Calculated properties

At the r2SCAN level, Ga2BiSe4 (P4/nnc, No. 126) shows an a-axis length of 7.873 Å and a c lattice constant of 12.64 Å.

According to PBE, the (11-20) surface of Hf3ZrCN3 (R3m) (6.5 Å film) has an electronic density of states near the Fermi level (within about 0.2 eV) of 0.512 states/eV per atom.

At the PBEsol level, the (001) surface plane of LiF (16.0 Å thick layer) shows an average nearest-neighbor distance of 1.994 Å, a film thickness t from the outermost nuclear positions of 14.11 Å and a minimum nearest-neighbour distance of 1.969 Å.

At the PBEsol level, the (001) surface plane of Rh2Al9 (P21/c, No. 14) (13.0 Å thick layer) shows a work function of 4.43 eV.

At the PBE level, HfTiV2O8 (Pm, No. 6) shows a cell volume per atom of 17.3 A^3/atom.

At the PBE level, rock-salt CsCl (Fm-3m) shows an a-axis length of 7.068 Å, a volumetric mass density of 3.166 g/cc, an average nearest-neighbor distance of 3.534 Å and a mean Cs–neighbor distance (6 nearest neighbors) of 3.534 Å. As measured, CsCl (Fm-3m) has a = 7.11 Å (β (rock salt), above 730 K) and a density of 3.23 g/cm³ (halite type, high-temperature phase).

According to HSE06, the (110) surface of orthorhombic tridymite (SiO2) (C2221) (13.2 Å film) has a valence band maximum below the vacuum level of 7.60 eV. Experimentally, SiO2 (amorphous) has an ionisation energy of 9.4 eV.

At the PBE level, a neutral O vacancy (next to 2 Ge and 1 W) in WGe2SiO8 (Immm) (24-atom cell, from the pure elements) shows a defect formation energy of 4.11 eV.

At the r²SCAN+rVV10 level, the (0001) surface plane of β-Si3N4 (7.3 Å thick layer) shows a valence band maximum below the vacuum level of 6.02 eV.

According to HSEsol, a sheet of HfTiS4 (P2/m) (1 layer) has a conduction band minimum below the vacuum level of 5.45 eV.

According to PBE+D3(BJ), TaW2MoSe8 (Pmm2) has an a-axis length of 3.318 Å, a b-axis length of 12.65 Å and a c lattice constant of 5.752 Å.

At the LDA level, the (001) surface of rock-salt AgCl (Fm-3m) (5.5 Å film) (remark: doubtful: it includes the strain energy of another functional's geometry) shows a surface energy of 0.41 J/m^2.

According to PBE+D3(BJ), an isolated sheet of SnGeSb4Se8 (Cm, No. 8) (layer count 1) (remark: doubtful) has a conduction band minimum below the vacuum level of 4.72 eV.

According to revPBE, the (11-20) surface plane of Mg3ZnO4 (P3m1, No. 156) (4.8 Å thick layer) (remark: doubtful: it includes the strain energy of another functional's geometry) has a surface energy of 1.29 J/m^2.

According to MACE-MPA-0 (machine-learned potential), SrCu2N2 (P2/m, No. 10) (remark: without LO-TO splitting) has an ω_max(Γ) of 677 cm⁻¹.

According to PBE, FeCo4 (Immm, No. 71) has an electronic density of states near the Fermi level (within about 0.2 eV) of 0.976 states/eV per atom, a spin polarisation in the vicinity of the Fermi level of -68.01 % and a largest atomic spin magnetic moment of 2.594 Bohr magnetons.